DFT results

According to DFT-r2SCAN, interstitial H in loosely packed, low-density amorphous InGaZnO4 (5.24 g/cm³) (remark: a learned potential made the glass; not checked against measurements; the RPA puts such levels lower in energy; some of its traps are shallow in r2SCAN, and may ionise in a larger cell) has a standard deviation over sites of the transition level (+1/-1) of 0.21 eV and a standard deviation over sites of the transition level (+1/-1, after any downhill hop at each charge) of 0.20 eV.
According to DFT-r2SCAN, O_i in a-In-Ga-Zn-O (In:Ga:Zn = 2:1:2) (remark: a learned potential made the glass; not checked against measurements, and a related check on crystals missed) has a standard deviation over sites of the transition level (0/-2) of 0.20 eV and a standard deviation over sites of the transition level above valence band (0/-2) of 0.22 eV.
At the HISS level, O_i in a-In-Ga-Zn-O (In:Ga:Zn = 2:3:1) (remark: a learned potential made the glass; not checked against measurements, and a related check on crystals missed) shows a standard deviation over sites of the transition level (0/-2) of 0.28 eV and a standard deviation over sites of the transition level above valence band (0/-2) of 0.27 eV.
According to DFT-r2SCAN, vacant O site in amorphous In–Zn oxide (In:Zn = 1:5) (remark: a learned potential made the glass; not checked against measurements; the RPA puts such levels lower in energy; some of its traps are shallow in r2SCAN, and may ionise in a larger cell) has a standard deviation over sites of the transition level (+2/0) of 0.32 eV, a standard deviation over sites of the transition level (+2/0, after any downhill hop at each charge) of 0.29 eV and a standard deviation over sites of the transition level (+2/0, with both charges kept at one site) of 0.27 eV.
According to DFT-r2SCAN, N_O in amorphous In-Ga-Zn-O (In:Ga:Zn = 1:1:2) (remark: a learned potential made the glass; not checked against measurements, and a related check on crystals missed; a single hole may be bound too weakly) has a standard deviation over sites of the transition level (+1/0) of 0.47 eV, a standard deviation over sites of the transition level (0/-1) of 0.27 eV, a standard deviation over sites of the transition level above valence band (+1/0) of 0.47 eV and a standard deviation over sites of the transition level above valence band (0/-1) of 0.26 eV.
According to DFT-HSE06, N_O in amorphous In-Ga-Zn-O (In:Ga:Zn = 3:1:2) (remark: a learned potential made the glass; not checked against measurements, and a related check on crystals missed) has a standard deviation over sites of the transition level (+1/-1) of 0.23 eV and a standard deviation over sites of the transition level above valence band (+1/-1) of 0.26 eV.
At the DFT-HSE06 level, F_O in amorphous In-Ga-Zn-O (In:Ga:Zn = 1:3:2) (remark: a learned potential made the glass; not checked against measurements; some of its traps are shallow in r2SCAN, and may ionise in a larger cell) shows a standard deviation over sites of the transition level (+1/-1) of 0.17 eV.
At the HISS level, H_i in a-In-Ga-Zn-O (In:Ga:Zn = 1:1:4) (remark: a learned potential made the glass; not checked against measurements; some of its traps are shallow in r2SCAN, and may ionise in a larger cell) shows a standard deviation over sites of the transition level (+1/-1) of 0.25 eV and a standard deviation over sites of the transition level (+1/-1, after any downhill hop at each charge) of 0.26 eV.